Computed values

[PBE] (100)-oriented WPt₃ surface in I4/mmm, 9.8 Å thick layer: electron work function = 5.31 eV
[PBE] In₂SbI, Se replacing I in a sheet, 25% Se substitution (remark: doubtful): electron work function = 4.75 eV
[BLYP] (100)-oriented NiZnAl₂ surface in P2₁/m, 6.2 Å thick layer: electron work function = 3.28 eV
[PBEsol] MgZnO2, (001) film, about 11 Å thick, with Cu for the outermost Zn: electron work function = 4.76 eV
[PBEsol] (010)-oriented ordered NbAs₀.₅P₀.₅ surface in Pc, 4.8 Å thick layer: electron work function = 4.63 eV
[r2SCAN] (111)-oriented Fe₃Ge surface in Pm3̄m, 8.4 Å thick layer: electron work function = 4.63 eV
[PBE] MgMnGe, (001)-cut slab, ~13 Å thick, outermost Mg replaced by Al: electron work function = 4.49 eV
[PBE] MnP-type NiSi in Pnma, (001) surface, 11.2 Å film: electron work function = 4.46 eV [measured: NiSi (Pnma): work function = 4.82 eV]